DFT results

## GaInO4Zn (R3m, rhombohedral), cobalt replacing zinc (CoZn), orientationally averaged, ordered configuration, 1×10²⁰ cm⁻³ defects in the +1 charge state with 4 unpaired electrons each, without scattering by free carriers
HSE06 (partly with r²SCAN force constants) + T-matrix and Boltzmann transport results
remark: the same calculation in r2SCAN missed its lab check on dopants that give free carriers; the defect's scattering is probably a little low; leaves out scattering by the defect's spin or reorientation; the change in the bonds probably reaches beyond the atoms calculated; the real, disordered material conducts heat much less well
lattice thermal conductivity κ_L at 300 K for a boundary mean free path of 20 nm: 5.44 W/m-K
lattice thermal conductivity κ_L at 300 K for a boundary mean free path of 100 nm: 9.50 W/m-K
lattice thermal conductivity κ_L at 300 K for a boundary mean free path of 1000 nm: 15.9 W/m-K

## InAs (indium arsenide), Br at the As position, q = +2, without phonon-carrier scattering
r²SCAN + T-matrix and Boltzmann transport results
remark: this method missed its lab check on dopants that give free carriers; the defect's scattering is probably a little low; the host's gap nearly or wholly closes in this functional
lattice thermal conductivity (LTC) with 1 × 10^17 defects/cm^3 at T = 300 K: 24.1 W/m-K
lattice thermal conductivity at 300 K for a defect concentration of 1 × 10¹⁸ cm⁻³: 23.8 W/m-K
phonon thermal conductivity at 300 K and a defect density of 1 × 10¹⁹ cm⁻³: 21.1 W/m-K
lattice thermal conductivity (LTC) with 1 × 10^20 defects/cm^3 at T = 300 K: 12.7 W/m-K
κ_ph (T = 300 K, n_def = 1 × 10²¹ cm⁻³): 5.51 W/m-K

## beta-Ga2O3, iron interstitial (Fe_{i}), charge +3, 5 unpaired electrons, no free-carrier scattering, 1×10²⁰ defects/cm³, axes b < c < a
PBEsol (partly with r²SCAN force constants) + T-matrix and Boltzmann transport results
remark: the same calculation in r2SCAN missed its lab check on dopants that give free carriers; the defect's scattering is probably a little low; leaves out scattering by the defect's spin or reorientation; rough, as a distortion around the defect is nearly unstable
κ_L along a at 300 K: 8.47 W/m-K
lattice thermal conductivity along the b axis at 300 K: 13.0 W/m-K
κ_ph (⊥ ab, T = 300 K): 11.0 W/m-K

## 3C-CSi, sodium replacing carbon (NaC), 1E20 defects/cm3, defect charge +2 e, 1 unpaired e⁻, Na relaxed away from the ideal site, free-carrier scattering not included
HSE06 (partly with r²SCAN force constants) + T-matrix and Boltzmann transport results
remark: the same calculation in r2SCAN missed its lab check on dopants that give free carriers; the defect's scattering is probably a little low; leaves out scattering by the defect's spin or reorientation; from a small supercell, whose images affect the defect strongly; rough, as an atom is too loosely held to be harmonic
lattice thermal conductivity κ_L at 300 K including only the force-constant perturbation of the defect: 164 W/m-K

## bixbyite In2O3, nitrogen interstitial (N_{i}), defect charge +3, carrier-phonon scattering not included
HSE06 (partly with r²SCAN force constants) + T-matrix and Boltzmann transport results
remark: the same calculation in r2SCAN missed its lab check on dopants that give free carriers; the defect's scattering is probably a little low; rough, as it's largely extrapolated to long waves; rough, as an atom is too loosely held to be harmonic
κ_ph (T = 300 K, n_def = 1 × 10²¹ cm⁻³): 4.96 W/m-K

## wurtzite GaN (P63mc), Ce on Ga's site, charge +1, no free-carrier scattering, averaged over directions
PBEsol (partly with r²SCAN force constants) + T-matrix and Boltzmann transport results
remark: the same calculation in r2SCAN missed its lab check on dopants that give free carriers; the defect's scattering is probably a little low
lattice thermal conductivity (LTC) with 1 × 10^17 defects/cm^3 at T = 300 K: 223 W/m-K
lattice thermal conductivity at 300 K for a defect concentration of 1 × 10¹⁸ cm⁻³: 211 W/m-K
phonon thermal conductivity at 300 K and a defect density of 1 × 10¹⁹ cm⁻³: 168 W/m-K
lattice thermal conductivity (LTC) with 1 × 10^20 defects/cm^3 at T = 300 K: 83.2 W/m-K
κ_ph (T = 300 K, n_def = 1 × 10²¹ cm⁻³): 23.9 W/m-K

## w-AlN, nickel replacing aluminum (NiAl), q = -1, S = 2/2, without phonon–carrier scattering, orientational average
r²SCAN + T-matrix and Boltzmann transport results
remark: this method missed its lab check on dopants that give free carriers; the defect's scattering is probably a little low; leaves out scattering by the defect's spin or reorientation
lattice thermal conductivity (LTC) with 1 × 10^17 defects/cm^3 at T = 300 K: 343 W/m-K
lattice thermal conductivity at 300 K for a defect concentration of 1 × 10¹⁸ cm⁻³: 330 W/m-K
phonon thermal conductivity at 300 K and a defect density of 1 × 10¹⁹ cm⁻³: 264 W/m-K
lattice thermal conductivity (LTC) with 1 × 10^20 defects/cm^3 at T = 300 K: 133 W/m-K
κ_ph (T = 300 K, n_def = 1 × 10²¹ cm⁻³): 41.5 W/m-K

## zinc-blende InP (F-43m, cubic), barium replacing indium (BaIn), defects of charge -1 at 1 × 10²⁰ cm⁻³, no scattering by free electrons or holes
r²SCAN + T-matrix and Boltzmann transport results
remark: this method missed its lab check on dopants that give free carriers; the defect's scattering is probably a little low; rough, as an atom is too loosely held to be harmonic; its structure depends on the supercell's size
lattice thermal conductivity κ_L at 300 K including only the force-constant perturbation of the defect: 18.3 W/m-K

## rutile SnO2 (P42/mnm), Mg on Sn's site, charge -1, 1 unpaired electron, no free-carrier scattering, 1e20 defects/cm³, averaged over directions
r²SCAN + T-matrix and Boltzmann transport results
remark: this method missed its lab check on dopants that give free carriers; the defect's scattering is probably a little low; leaves out scattering by the defect's spin or reorientation; the change in the bonds probably reaches beyond the atoms calculated; sensitive to a small gap between the defect's levels
lattice thermal conductivity κ_L at 300 K including only the force-constant perturbation of the defect: 30.9 W/m-K

## cubic AsGa, platinum replacing gallium (PtGa), defect charge +1, carrier-phonon scattering not included
PBEsol (partly with r²SCAN force constants) + T-matrix and Boltzmann transport results
remark: the same calculation in r2SCAN missed its lab check on dopants that give free carriers; the defect's scattering is probably a little low; rough, as its electronic state depends on the k-points; the force constants are rough; sensitive to a small gap between the defect's levels
lattice thermal conductivity (LTC) with 1 × 10^17 defects/cm^3 at T = 300 K: 35.7 W/m-K
lattice thermal conductivity at 300 K for a defect concentration of 1 × 10¹⁸ cm⁻³: 33.8 W/m-K
phonon thermal conductivity at 300 K and a defect density of 1 × 10¹⁹ cm⁻³: 26.0 W/m-K
lattice thermal conductivity (LTC) with 1 × 10^20 defects/cm^3 at T = 300 K: 13.0 W/m-K
κ_ph (T = 300 K, n_def = 1 × 10²¹ cm⁻³): 4.16 W/m-K